Computed values

W<sub>2</sub>B (Cmcm, no. 63); r2SCAN; shear modulus 197 GPa; Young's modulus 496 GPa
MnTiSe4 (P2/m); r2SCAN+rVV10; shear modulus 19 GPa; Young's modulus 49 GPa
β-HfNBr (R-3m); r2SCAN+rVV10; shear modulus 27 GPa; Young's modulus 70 GPa
AgZn<sub>2</sub>InTe<sub>4</sub> (I-42m, no. 121); r2SCAN; shear modulus 19 GPa; Young's modulus 49 GPa
CdBi (C2/m, no. 12); r2SCAN+D4; shear modulus 17 GPa; Young's modulus 43 GPa
Li<sub>6</sub>AuTl (R-3m, no. 166); r2SCAN+rVV10; shear modulus 10 GPa; Young's modulus 28 GPa
La<sub>16</sub>Ni<sub>7</sub>FeIr<sub>8</sub>O<sub>48</sub> (P-1, no. 2); r2SCAN+U; shear modulus 49 GPa; Young's modulus 134 GPa
In<sub>4</sub>SnSe<sub>8</sub> (P-4, no. 81); r2SCAN+rVV10; shear modulus 15 GPa; Young's modulus 38 GPa
TmAl<sub>2</sub> (Fd-3m, no. 227); r2SCAN; shear modulus 71 GPa; Young's modulus 168 GPa
Ba<sub>2</sub>Ga<sub>7</sub>Sn (P-4m2, no. 115); r2SCAN+rVV10; shear modulus 34 GPa; Young's modulus 84 GPa
NbNiB<sub>3</sub> (Cmcm, no. 63); PBEsol; shear modulus 127 GPa; Young's modulus 332 GPa
La<sub>3</sub>Ni (Pnma, no. 62); r2SCAN+rVV10; shear modulus 14 GPa; Young's modulus 37 GPa
L10 PtZn; r2SCAN+rVV10; shear modulus 76 GPa; Young's modulus 203 GPa
AuAlTeS (Cc, no. 9); r2SCAN+rVV10; shear modulus 16 GPa; Young's modulus 41 GPa
TmBiO<sub>3</sub> (Ibca, no. 73); r2SCAN; shear modulus 38 GPa; Young's modulus 104 GPa
NiAsO<sub>4</sub> (I4<sub>1</sub>md, no. 109); r2SCAN; shear modulus 98 GPa; Young's modulus 252 GPa